Calculated properties

Within SevenNet-0 (machine-learned potential), Lu2GeSiO7 [Pm] (remark: without LO-TO splitting) is found to have a highest zone-center phonon of 964 cm-1. FeCo2Ni [P4/mmm] (on the lattice of FePt2Ni) was studied in DFT-r2SCAN, where its density of states within about 0.2 eV of the Fermi level equals 0.766 states/eV per atom, its spin polarisation near the Fermi level equals -70.12 % and its largest spin moment on one atom equals 3.226 μB. Within DFT-PBEsol, rock-salt lead(II) selenide is found to have a longitudinal speed of sound in a polycrystal of 3.362 km/s, a transverse speed of sound in a polycrystal of 1.907 km/s and an elastic Debye temperature of 207.1 K. In the lab, PbSe (Fm-3m) shows a longitudinal speed of sound of 3220 m/s (NaCl type), a transverse speed of sound of 1750 m/s, or 1.75 km/s (300 K, ultrasonic pulse-echo) and a Debye temperature of 144 K. CoNiZnSn [P4mm] was studied in DFT-PBE, where its formation energy equals 0.01 eV/atom. Si3GeSn2 [I-4m2] (at 3 GPa) was studied in HSE06@PBE, where its computed band gap equals 0.81 eV. Within PET-OMat-S (machine-learned potential), cubic vanadium mononitride is found to have a longitudinal speed of sound in a polycrystal of 8.842 km/s, a transverse speed of sound in a polycrystal of 4.909 km/s and an elastic Debye temperature of 789.1 K. When VN (Fm-3m) is measured, the Debye temperature is 527 K (NaCl type, 298 K, diffraction, X-ray Debye-Waller factors). zinc(II) oxide (ZnO) [P4_2/mnm] was studied in DFT-PBEsol, where its shear modulus (Hill average) equals 33.61 GPa, its Young's modulus (Hill average) equals 93.03 GPa, its elastic constant C11 equals 154.4 GPa, its elastic constant C12 equals 105.5 GPa and its elastic constant C13 equals 121.7 GPa. In experiments on ZnO (P63mc), the shear modulus is 47 GPa. In experiments on ZnO (wurtzite, P63mc), the Young's modulus is 124 GPa. Within DFT-PBE, 8H-carborundum is found to have a lattice constant a of 3.102 Å, a lattice constant c of 20.29 Å, a density of 3.151 g/cm³ and a mean distance to the nearest neighbour of 1.899 Å. Measurements on it find a = 3.079, c = 20.147 Å (8H1 (ccch stacking)). Measurements on SiC (hexagonal, P63mc) find a density of 3.17 g/cm³ (single crystal, specific gravity). WMoIrO9 [P4mm] (at 12 GPa) was studied in PET-OMAD-S (machine-learned potential), where its volume equals 12.9 Å³/atom. ZrSnS3Se [P3m1] (+1.5% biaxial strain in the (0001) plane, other dimensions held) was studied in PET-MAD-S 1.6+D3(BJ) (machine-learned potential), where its energy relative to the unstrained cell equals 5.123 meV/atom and its mean in-plane stress, positive in tension equals 2.251 GPa. Within DFT-PBEsol, GeCSi6 [R3] (-3% biaxial strain in the (0001) plane) is found to have a computed band gap of 0.00 eV. Within DFT (LDA), Ti2CN [P4/mmm] (at 8 GPa) is found to have a density of states within about 0.2 eV of the Fermi level of 0.301 states/eV per atom and a mean Fermi velocity of 6.161 10⁵ m/s.